Calculated properties

hybrid DFT (HSE06) run on Na4UTe5 [I4/m, No. 87] finished: calculated band gap = 0.1 eV
DFT (r2SCAN) run on BaCaZnS3 [Cmcm, No. 63] finished: calculated band gap = 2.6 eV
DFT (r2SCAN) run on V3FeRh2 [Cmmm, No. 65] finished: calculated band gap = 0.0 eV
DFT (r2SCAN) run on Ru5GaAl6 [Immm] finished: calculated band gap = 0.0 eV